compound	symmetry	system	functional	surface formation energy [J/m2]
Nb4NiS8(0001) slab	P6_3/mmc	outermost layer half a plane of Ni, subsurface 4 S	r²SCAN	0.46
AgNiF3	Cmcm	(010) surface, ending in Ag over 2 F	r2SCAN+U	0.72
In2Ba3P4(110) slab	C2/c	outermost layer Ba, subsurface P	r2SCAN+rVV10	0.78
Ca4Ni3C3N2(100) slab	C2/m	outermost layer Ca, subsurface N	r²SCAN	0.90
orthorhombic Ba2SiO4	Pnma	(100) surface, ending in Ba over 3 O, Si and BaO	r²SCAN	0.93
LaSb3O9(001) slab	Cmcm	outermost layer half a plane of LaO, subsurface O	r²SCAN	1.31
Y2ScN3	P-3m1	(10-10) surface, ending in YN over ScN	r²SCAN	2.74
Pt3MoSi4(101) slab	Pnma	outermost layer Pt (out of Pt2Si), subsurface PtSi (out of Pt2Si) and Pt2Si2	r²SCAN	2.04
ruthenium trioxide(10-10) slab	P6_322	outermost layer half a plane of O, subsurface RuO2	r²SCAN	0.57
Be13Gd(110) slab	Fm-3c	outermost layer Be, subsurface 2 Be	r²SCAN	2.53
ZrNi2Si2	I4/mmm	(103) surface, ending in Ni over Si	r²SCAN	1.81
corundum-type Mg4Ta2O9	P-3c1	(0001) surface, ending in Mg over 3 O	r²SCAN	1.23
Sc7AsS5(001) slab	Cmcm	outermost layer half a plane of ScAs, subsurface Sc	r²SCAN	1.11
TaCoGe	Pnma	(210) surface, ending in Ge over Ta	r²SCAN	2.20
Nb2AgPS10(100) slab	C2/c	outermost layer S, subsurface Ag	r2SCAN+rVV10	0.24
trigonal dititanium carbide(10-11) slab	R-3m	outermost layer Ti, subsurface C	r²SCAN	2.62